Computed values

Task: estimate the PET-OMAD-S (machine-learned potential) result for TiPd₂Zn in I4/mmm.
Answer: bulk modulus 158 GPa

Task: estimate the PET-OMAD-S (machine-learned potential) result for SrSc₂ZrO₆ in P3̄m1.
Answer: bulk modulus 145 GPa

Task: estimate the DFT (LDA) result for Y₂ScInN₄ in P4/mmm.
Answer: bulk modulus 192 GPa

Q: What does MACE-MPA-0 (machine-learned potential) give for ScAlTa₂O₈ in P2/m?
A: The bulk modulus is 201 GPa.

Q: What does DFT-PBEsol give for InAl₂As₂Bi in P3m1?
A: The bulk modulus is 55 GPa.

Q: What does DFT-PBEsol give for Ca₂La₂CuAgP₄ in Cm?
A: The bulk modulus is 62 GPa.

Q: What does MACE-MPA-0 (machine-learned potential) give for ordered Mg₀.₅Cd₀.₅O in Pmmn?
A: The bulk modulus is 132 GPa.

Q: What does PET-OMAD-S (machine-learned potential) give for ordered BaS₀.₅Te₀.₅ in R3̄m?
A: The bulk modulus is 37 GPa.

Task: estimate the PET-OMat-S (machine-learned potential) result for Ba₄Zn₃AgGe₄ in I4̄2m.
Answer: bulk modulus 34 GPa

Task: estimate the DFT-PBEsol result for RhNiCu6 in P4/mmm.
Answer: bulk modulus 189 GPa

Q: What does DFT-PBEsol give for RbGaSbH in P3m1?
A: The bulk modulus is 27 GPa.

Task: estimate the DFT-PBEsol result for TaW2MoN4 in Pmm2.
Answer: bulk modulus 384 GPa

Experimentally, SrF2 (Fm-3m) has a bulk modulus of 71.4 GPa (220 K).
Q: What does DFT-PBEsol give for strontiofluorite (SrF₂)?
A: The bulk modulus is 74 GPa.

Task: estimate the DFT-PBEsol result for Cu₂InGaTe₄ in I4̄2m.
Answer: bulk modulus 53 GPa

Task: estimate the PET-MAD-S 1.6 (machine-learned potential) result for K2Mg2PSb in P4mm.
Answer: bulk modulus 28 GPa

Task: estimate the PET-MAD-S 1.6 (machine-learned potential) result for In₆P₃As₂Sb in P4̄m2.
Answer: bulk modulus 58 GPa